Calculated properties

GGA-PBE run on frankdicksonite (BaF2), (111) slab, thickness t = 7.2 Å finished: EA = 1.2 eV
HSE06@PBE run on ordered Hf0.5Zr0.5O2 (P2_1/m), (001) slab, thickness t = 7.1 Å (remark: doubtful: the cells may differ in a second way, such as a distortion that only some of them made, so their differences needn't come from the stated change) finished: EA = 1.6 eV
LDA run on ScAlN2 (R3m), (11-20) surface, 9.7 Å film finished: EA = 2.5 eV
GGA-PBEsol run on anatase-type ZrO2, (001) slab, thickness t = 5.3 Å finished: EA = 2.4 eV [experiment: ZrO2 (phase not stated): electron affinity = 2.07 eV]
r2SCAN+rVV10 run on ordered AlTe0.5Se0.5 (R3m), freestanding sheet, 4-layer (remark: doubtful) finished: EA = 3.7 eV
optB88-vdW run on HfSSe (P2_1/m), freestanding sheet, 3-layer finished: EA = 5.3 eV
PBE+D3 run on monoclinic NaOH (P2_1/m), (010) slab, thickness t = 11.8 Å finished: EA = 1.0 eV
HSE run on BiSbSeTe2, freestanding sheet (remark: doubtful) finished: EA = 4.4 eV
HSE06@PBE run on monoclinic HfO2 (P21/c), (001) surface, 7.9 Å film finished: EA = 2.3 eV [experiment: HfO2 (phase not stated): electron affinity = 2.5 eV]
HSE run on brookite TiO2 (Pbca), (010) surface, 13.8 Å film finished: EA = 5.0 eV [experiment: TiO2 (rutile, P42/mnm): electron affinity = 4 eV (single crystal, vacuum-reduced n-type, derived using Au work function 4.9 eV, Au Schottky barrier height)]
RPBE run on HfSnSe2S2, freestanding sheet finished: EA = 6.1 eV
GGA-PBE run on Al2CS (R3m), (11-20) surface, 8.6 Å film finished: EA = 4.0 eV
GGA-PBEsol run on ordered Cd0.5Zn0.5Te (R3m), (11-20) slab, thickness t = 8.9 Å finished: EA = 3.7 eV
HSE06@PBE run on Sb4Se3Te3 (Pm), sheet, 2 layers (remark: doubtful) finished: EA = 4.6 eV
GGA-PBEsol run on scandium yttrium nitride (Sc2YN3) (I4/mmm), (110) slab, thickness t = 6.9 Å finished: EA = 3.2 eV
r2SCAN+D3(BJ) run on As2S3 (P-1), sheet, 2 layers finished: EA = 3.6 eV
MS2 run on alpha-SnS, (110) slab, thickness t = 5.7 Å finished: EA = 4.5 eV [experiment: SnS (Pnma): electron affinity = 3.65 eV (single crystal, 300 K, XPS and IPES)]
PBE0@PBE run on α-quartz GeO2 (P3_121), (0001) slab, thickness t = 5.8 Å finished: EA = 5.4 eV
GGA-PBE run on ordered In0.5Ga0.5Sb (P3m1), (11-20) slab, thickness t = 6.7 Å finished: EA = 4.4 eV
r²SCAN run on tetragonal SiS2 (I-42d), (110) surface, 5.7 Å film finished: EA = 4.4 eV
LDA run on alpha-Al2O3, (0001) slab, thickness t = 8.7 Å finished: EA = 2.1 eV [experiment: Al2O3 (phase not stated): electron affinity = 1.92 eV]
HSE06@PBE run on indium gallium nitride (InGa5N6) (P31m), (10-10) slab, thickness t = 9.7 Å finished: EA = 4.1 eV
r²SCAN run on quartz (SiO2) (P3_121), (0001) slab, thickness t = 9.2 Å finished: EA = 4.7 eV [experiment: SiO2 (phase not stated): electron affinity = 0.9 eV]
HSE06@PBE run on Ga3Te2S, freestanding sheet finished: EA = 3.5 eV